First-principles data

Crystal, Symmetry, System, Functional, Remark, Result
triclinic Hg2Zn3CdS2Se4, P1, -, Stillinger-Weber (force field), -, VRH shear modulus G 28.09 GPa; VRH Young's modulus 73.82 GPa; frequency of the highest optical mode at Γ in the computed cell 424.6 1/cm; enthalpy of mixing ΔH_mix from the Cm end members HgZn2SSe2 and HgCd2SSe2 4.576 meV atom⁻¹; Hill-averaged Poisson ratio 0.314; polycrystalline longitudinal elastic wave velocity v_l 4.084 km s⁻¹
hexagonal Sc3Ru2PdIn3, P-62m, "(10-10) surface plane, 6.6 Å thick", r²SCAN, -, average nearest-neighbor distance ⟨d_NN⟩ 2.654 Å; z_max − z_min of the slab's atomic positions 4.994 Å; minimum distance between any two atoms 2.536 Å
tetragonal Hf2FeIr2CuGa2, P-4m2, -, LDA, -, "near-Fermi-level density of states (DOS, window half-width ≈ 0.4 eV) 0.502 states/eV per atom; spin polarisation near the Fermi level 17.92 %; maximum local spin moment 0.464 μ_B"
orthorhombic perovskite SrHfO3, Pnma, "Bi_Hf center, 1-in-8 replacement", r²SCAN+D3(BJ), doubtful: it includes the strain energy of another functional's geometry, substitutional energy 9.14 eV
hexagonal SrZnOTe, P6_3mc, -, PBEsol, -, θ_D from elastic constants 256.6 K
Cs2RbKCd4Sb2As2, P1, -, MACE-MPA-0 (machine-learned potential), -, enthalpy of mixing ΔH_mix from the P1 end members CsRbCd2SbAs and CsKCd2SbAs -0.696 meV atom⁻¹
tetragonal MnPd2Ga, I4/mmm, "(100) surface plane, 4.0 Å thick", HSE06, doubtful: it includes the strain energy of another functional's geometry, γ_surf 1.23 J/m2
trigonal Ca3ZnAl3Sn2, P31m, "Sb_Sn center, 1-in-12 replacement", PBEsol, -, "near-Fermi-level density of states (DOS, window half-width ≈ 0.4 eV) 0.356 states/eV per atom"
cubic NiSeS, P2_13, -, PBEsol+DMFT, -, long-time d-shell moment in the paramagnet (maximum over sites) 0.325 μ_B; instantaneous d-shell moment (maximum over sites) 1.105 μ_B; quasi-particle mass in units of the bare band mass 1.591
trigonal BaVRuO6, P312, "(11-20) surface plane, 5.1 Å thick", HSE12, not the ground state, theoretical VBM–CBM gap 3.32 eV
ZrN, P-62m, -, r²SCAN, -, "near-Fermi-level density of states (DOS, window half-width ≈ 0.4 eV) 0.552 states/eV per atom"
orthorhombic CaZnIn, Pnma, "neutral In_Zn center, calculated in a cell of 24 atoms", r²SCAN+SOC, -, "near-Fermi-level density of states (DOS, window half-width ≈ 0.4 eV) 0.364 states/eV per atom"
Ti4MnBi2, I4/mcm, "(100) surface, 10.4 Å film", r²SCAN, -, "near-Fermi-level density of states (DOS, window half-width ≈ 0.2 eV) 0.509 states/eV per atom; spin polarisation near the Fermi level 28.51 %; maximum local spin moment 1.427 μ_B"
monoclinic Y2Sc3AlN6, C2, "Mg_Sc center (site 2 of 3), 1-in-12 replacement", r²SCAN, -, substitutional energy 3.40 eV
tetragonal BaCrNiAs2, I-4m2, "neutral V_Ba center, calculated in a cell of 25 atoms", rVV10, -, "near-Fermi-level density of states (DOS, window half-width ≈ 0.4 eV) 0.507 states/eV per atom; spin polarisation near the Fermi level 19.60 %; net μ_spin per cell 7.782 μ_B; maximum local spin moment 1.984 μ_B"
RbSnCl2I, P21/m, "(110) surface, 9.2 Å film", r²SCAN+D3(BJ)-ATM, -, CBM depth below vacuum 2.80 eV